DFT results

With rev-vdW-DF2//r2SCAN+rVV10, we obtain for the reaction CoCp(CO)2 → C7H4CoO2* + H* (by C-H scission; CoCp(CO)2 = dicarbonyl(cyclopentadienyl)cobalt) at a full inhibitor layer of bis(dimethylamino)dimethylsilane (bound by SiMe2(NMe2)2 → SiC6H17N2* + ½ H2; 1.9 per nm²) on clean (0001) surface of ruthenium (in-plane cell area 1.57 nm²) (remark: not checked against measurements; no path to this product was searched; the inhibitors move aside, over an unknown barrier) a reaction energy from the separated reactants to the adsorbed products of -2.31 eV.